First-principles data

With r2SCAN+rVV10, we obtain for Li8NbO6 (P-1, no. 2) a K_0 of 107 GPa.